Simulation summary

Formula, Space group, Functional, Mixing energy relative to HfNbO4 and ZrNbO4 in the P-4m2 structure [meV per atom]
tetragonal HfZrNb2O8, I-42m, RPBE, 0.018